Simulation summary

| Formula | Symmetry | System | measured | Theory | Remark | Result |
|---|---|---|---|---|---|---|
| PbZrO$_{2}$I$_{2}$ | No. 99 | - | - | DFT-PBE | - | hole effective mass m$_{h}$* harmonically averaged over directions 0.561 mₑ |
| Cd$_{5}$Zn$_{2}$SSe$_{6}$ | No. 160 | biaxial ε$_{∥}$ = +3%, (10-10) plane | - | DFT-PBEsol | - | hole effective mass m$_{h}$* harmonically averaged over directions 0.164 mₑ; strain energy 11.79 meV per atom; avg. in-plane stress (+ = tension) 2.400 GPa |
| Cs3YBr6 | Fm-3m | - | - | DFT (LDA) | doubtful | hole effective mass m$_{h}$* harmonically averaged over directions 2.086 mₑ |
| ScSb$_{3}$SeTe$_{5}$ | No. 8 | - | - | PBE+D3(BJ) | - | hole effective mass m$_{h}$* harmonically averaged over directions 0.303 mₑ |
| cubic SrSnO3 | Pm-3m | at 7.5 GPa | - | WC | doubtful | hole effective mass m$_{h}$* harmonically averaged over directions 0.979 mₑ |
| 3C-SiC | F-43m | - | hole mass 0.45 m_e (3C) | PBE+D3 | - | hole effective mass m$_{h}$* harmonically averaged over directions 0.492 mₑ |
| Ga2AlN3 | P3m1 | +4.5% shear strain between [1-100] and [0001] | - | GLLB-SC | - | hole effective mass m$_{h}$* harmonically averaged over directions 0.535 mₑ |
| scandium nickel arsenide ScNiAs | No. 216 | - | - | DFT (LDA) | - | hole effective mass m$_{h}$* harmonically averaged over directions 0.320 mₑ; shear modulus (VRH average) 79.87 GPa; Young's modulus E in the Hill approximation 201.5 GPa; elastic constant C$_{11}$ 240.4 GPa; elastic constant C$_{12}$ 90.70 GPa |
| barium bismuth oxide Ba$_{2}$Bi$_{2}$O$_{5}$ | No. 14 | biaxial ε$_{∥}$ = -1.2%, (001) plane | - | DFT-PBE | doubtful | hole effective mass m$_{h}$* harmonically averaged over directions 1.112 mₑ |
| W$_{2}$S$_{3}$Se | No. 8 | under 1 GPa | - | GFN1-xTB (tight binding) | - | hole effective mass m$_{h}$* harmonically averaged over directions 0.592 mₑ |
| tungsten molybdenum selenide W$_{3}$MoSe$_{8}$ | No. 25 | biaxial ε$_{∥}$ = +1.5%, (010) plane | - | PBE+D3(BJ) | - | hole effective mass m$_{h}$* harmonically averaged over directions 0.797 mₑ; strain energy 6.021 meV per atom; avg. in-plane stress (+ = tension) 3.257 GPa |
| lutetium yttrium scandium oxide LuYSc$_{2}$O$_{6}$ | No. 44 | - | - | DFT (r2SCAN) | - | hole effective mass m$_{h}$* harmonically averaged over directions 1.154 mₑ |
| cubic perovskite CsCaBr$_{3}$ | - | - | - | DFT-PBEsol | doubtful | hole effective mass m$_{h}$* harmonically averaged over directions 1.277 mₑ |
| Rb2HgF4 | I4/mmm | at 2 GPa | - | LAK | - | hole effective mass m$_{h}$* harmonically averaged over directions 0.836 mₑ |
| barium aluminum arsenide Ba$_{3}$AlAs$_{3}$ | No. 64 | biaxial ε$_{∥}$ = +4.5%, (001) plane | - | DFT-PBE | - | hole effective mass m$_{h}$* harmonically averaged over directions 0.612 mₑ |
| barium molybdenum sulfide BaMoS$_{4}$ | No. 88 | uniaxial strain ε = -1% along [001] | - | DFT (r2SCAN) | - | hole effective mass m$_{h}$* harmonically averaged over directions 1.291 mₑ; strain energy 0.306 meV per atom; uniaxial stress (tension positive) -0.301 GPa |
| indium gallium aluminum phosphide InGa$_{2}$Al$_{2}$P$_{5}$ | No. 44 | biaxial ε$_{∥}$ = -3.6%, (010) plane | - | revTPSS | - | hole effective mass m$_{h}$* harmonically averaged over directions 0.293 mₑ |
| rhombohedral BiAlO$_{3}$ | - | biaxial ε$_{∥}$ = -0.75%, (0001) plane | - | DFT-PBEsol | - | hole effective mass m$_{h}$* harmonically averaged over directions 1.594 mₑ; strain energy 1.792 meV per atom; avg. in-plane stress (+ = tension) -3.135 GPa |
| CaFCl | No. 129 | (001) plane strained biaxially by +1.5%, remaining dimensions unchanged | - | DFT (LDA) | doubtful | hole effective mass m$_{h}$* harmonically averaged over directions 1.375 mₑ |
| Sr$_{3}$ZrHfTiO$_{9}$ | No. 38 | biaxial ε$_{∥}$ = -1.5%, (100) plane | - | DFT (r2SCAN) | doubtful | hole effective mass m$_{h}$* harmonically averaged over directions 1.319 mₑ |
| Ge$_{4}$SSe$_{7}$ | No. 5 | biaxial ε$_{∥}$ = +0.5%, (010) plane | - | r2SCAN+D3(BJ) | - | hole effective mass m$_{h}$* harmonically averaged over directions 0.542 mₑ |
| lanthanum lutetium scandium oxide La$_{2}$LuScO$_{6}$ | No. 6 | - | - | DFT-PBEsol | doubtful | hole effective mass m$_{h}$* harmonically averaged over directions 2.109 mₑ |
| lutetium iron aluminum oxide LuFeAl$_{2}$O$_{6}$ | No. 155 | - | - | DFT-PBE | not the ground state | hole effective mass m$_{h}$* harmonically averaged over directions 0.772 mₑ; maximum site-projected spin moment 3.948 Bohr magnetons |
| Zr$_{5}$SiN$_{8}$ | No. 166 | - | - | DFT-PBEsol | doubtful | hole effective mass m$_{h}$* harmonically averaged over directions 0.595 mₑ |